DFT results

Compound, Symmetry, System, Method, Remark, Formation energy [eV]
N6NbTa4V, P-6, "neutral vacant Ta site (site 2 of 3), supercell size: 36 atoms, reference: pure elements", HSE06, doubtful: it includes the strain energy of another functional's geometry, 5.85
Ag3Pt13, P-6m2, "neutral vacant Pt site (next to 2 Ag and 10 Pt), Pt-rich case, periodic cell with 48 atoms", PET-OMAD-S (machine-learned potential), -, 1.23
CaN4Sc2Si, Cmcm, "neutral vacant Ca site, supercell size: 48 atoms, reference: pure elements", BEEF-vdW, doubtful: it includes the strain energy of another functional's geometry, 5.33
Sc6RuBi2, P-62m, "neutral Sc vacancy (12-fold site), 27-atom cell, from the pure elements", r2SCAN, -, 2.01
GaMg2Rh, P63/mmc, "neutral native Rh interstitial, supercell size: 32 atoms, reference: pure elements", HSE06, doubtful: it includes the strain energy of another functional's geometry, -2.05
Ag2La5Zn, I4/mcm, "neutral vacant La site (14-fold site), supercell size: 32 atoms, reference: pure elements", PBEsol, -, 1.54
MgSc2Al9, P4/mmm, "neutral Sc vacancy, 48-atom cell, from the pure elements", PBEsol, -, 2.31
InGa3ScAlN6, R3, "neutral N vacancy (next to 3 Ga and 1 Sc), 24-atom cell, from the pure elements", r2SCAN, -, 3.68